Within PBEsol + Landauer transport, O at the asymmetric 82° grain boundary (-1 3 -2)/(-1 0 1) in C54 TiSi2 (lowest arrangement found, 4.97 solute atoms per nm², with a the shortest axis and c the longest) (remark: the same calculation in r2SCAN missed its lab check on pure metals' clean boundaries; the solute changed the boundary's structure; a lower structure may exist) is found to have a segregation-induced change in GB specific resistance of 0.4 fΩ m², a Sharvin-corrected specific resistance of 2.41 fΩ m², an average reflection probability R for electrons incident from the (1̄ 3 2̄) grain of 60.0 %, an average reflection probability R for electrons incident from the (1̄ 0 1) grain of 61.0 % and a G/A (Landauer) of 0.2515 ×10¹⁵ S/m².
An N atom (bonded to 2 C and Si) of intact adsorbed SiH2(NMe2)2 on clean NiSi(010) slab (Miller indices referred to the Pnma cell with b shortest) (coverage 0.89 per nm²) was studied in PBEsol ΔSCF on r2SCAN+rVV10 geometries (remark: not checked against measurements; the thin slab distorts; the surface is metastable, as it has a lower form; the hole is probably overscreened in this small cell), where its core-level N 1s binding-energy shift (relative to N bonded to 2 C and Si in gaseous SiH2(NMe2)2, after adding the adsorbate-free surface's work function) equals -0.15 eV.
One impact of a neutral 5 eV H atom on rearranged form of amorphous SiO2 with F (incident along the normal, on a line that passes 0.56 Å from F 1.4 Å below the top and 0.92 Å from Si 2.3 Å below the top, slab at 0 K) was studied in r2SCAN molecular dynamics (remark: one trajectory, not a mean; a learned potential made the glass), where its kinetic energy of the remaining atoms at the end of the simulation (108 fs) equals 0.56 eV, its net potential energy gained by the end of the 108 fs simulation equals 0.76 eV and its energy dissipated by the damping representing the surrounding solid by the end of the 108 fs run equals 0.08 eV.
The reaction MoOF4 → MoOF3* + F* at a full inhibitor layer of butanethiol (bound by BuSH → C4H9S* + ½ H2; 5.9 per nm²) on bare Mo(110) (1.54 nm² cell) was studied in optB88-vdW//r2SCAN+rVV10 (remark: not checked against measurements; the inhibitors move aside, over an unknown barrier), where its ΔE_r for forming the adsorbed products from the non-interacting reactants equals -1.20 eV.
bulk rock salt (Fm-3m) AlN was studied in r2SCAN on r2SCAN+rVV10 geometries (remark: not checked against measurements), where its total energy with respect to the bulk wurtzite structure (space group P63mc) equals 331.0 meV per cation.
wurtzite AlN with La on 25% of the cation sites (stress-free, one quasi-random Al36La12N48 cell) was studied in PBEsol (remark: not checked against measurements), where its a-axis lattice constant equals 3.314 Å and its unit-cell dimension along the c axis equals 5.271 Å.
An In atom (neighbours O at 2.07, 2.07, 2.13, 2.18 and 2.25 Å; nearest metal Ga at 2.92 Å; 4.97 Å from the defect) at an O vacancy (charge +1; the missing O was bonded to 1 In and 2 Zn; nearest metals Zn at 2.0 Å, In at 2.2 Å, Zn at 2.9 Å, Ga at 3.1 Å and Ga at 3.3 Å) in underdense amorphous InGaZnO₄ of density 5.24 g/cm³ was studied in LAK on r2SCAN geometries (remark: not checked against measurements; a learned potential made the glass; it may ionize in a larger cell; the isotropic part lacks core polarization; this form is never the stable one in HSE06), where its isotropic hyperfine interaction with the indium-115 nucleus equals 205 MHz, its ¹¹⁵In A-tensor principal value (smallest by absolute value) equals 204 MHz, its principal value of A(¹¹⁵In) with the second-largest magnitude equals 204 MHz and its ¹¹⁵In A-tensor principal value (largest by absolute value) equals 209 MHz.
The reaction O-H* + Ru(tmm)(CO)3 → O-Ru(CO)3(tmm·H)* (Ru(tmm)(CO)3 = tricarbonyl(trimethylenemethane)ruthenium) at a full inhibitor layer of acetylacetone (enol) (bound by Hacac + OH* → C5H7O2* + H2O; 3.6 per nm²), less one molecule per cell, on a-Al₂O₃ with a surface OH coverage of 7.2 per nm² (1.11 nm² cell, gas at 10 Pa) was studied in transition-state theory on rev-vdW-DF2//r2SCAN+rVV10 (remark: not checked against measurements; an unconfirmed saddle; one patch of a glass that a learned potential made; the slab has a lower form; with estimated vibrations), where its activation energy for reaction out of the adsorbed state from the Arrhenius equation at 250 °C equals 1.73 eV, its log10 of the forward rate constant from the adsorbed state (s⁻¹) at 250 °C equals -4.7, its log k_b (base 10, backward reaction, s⁻¹) at 250 °C equals 4.6 and its log10 of the forward rate per site in s⁻¹ at 250 °C, ignoring the reverse reaction equals -15.6.
the Σ19 (116)[1-10] symmetric tilt grain boundary in CsCl-type RuAl was studied in r2SCAN + Landauer transport (remark: this method missed its lab check on pure metals' clean boundaries; its magnetic state is unsure; may not be converged), where its Sharvin-corrected specific resistance equals 0.700 fΩ m², its mean electron reflectance equals 47.5 % and its G/A (Landauer) equals 0.6779 ×10¹⁵ S/m².
lone lead atom on a free-standing one-layer 1H-WSe₂ membrane with one missing Se atom in the top face was studied in HSE06+rVV10 on r2SCAN+rVV10 geometries (remark: not checked against measurements), where its top-to-bottom penetration barrier (E_b) from the as-landed adsorbed state equals 7.15 eV and its activation energy for passing through the sheet from below, starting from the landing site equals 4.71 eV.
the fifth transition state in the aqueous cleavage of the Si-N bond of Si(NH2)3-NHSi(CH3)3 (a cluster model of SiCN) by water (helped by H3PO4) (3 further explicit waters, etchant at 1 mol/L, associative path; at this point: H transfer) was studied in ωB97M-V/SMD//B3LYP-D4 (remark: the vibrations don't confirm a saddle), where its Wiberg bond index (WBI) for the Si-N bond to the departing group equals 0.73, its intrinsic atomic orbital (IAO) charge on the Si center equals 1.72 e and its IAO charge on the leaving N equals -1.18 e.
Within r2SCAN, Cd-doped monoclinic ZrO₂ (P21/c) with Cd on 9.38% of cation sites and charge-compensating vacancies on 4.69% of O sites (stress-free, one quasi-random Zr29Cd3O61 cell) (remark: not checked against measurements) is found to have an average high-frequency dielectric constant ε_∞ of 4.75.